Simulation summary

Formula & Space group & Case & Method & Thermopower at 900 K for a doping level of 1e+18 cm⁻³ [uV/K] & Thermopower at 900 K for a doping level of 1e+19 cm⁻³ [uV/K] & Thermopower at 900 K for a doping level of 1e+20 cm⁻³ [uV/K] & Thermopower at 900 K for a doping level of 1e+21 cm⁻³ [uV/K] \\
\hline
Li$_2$UO$_4$ & Pnma, No. 62 & hole-type charge carriers & r²SCAN + SOC & 812 & 614 & 415 & 215 \\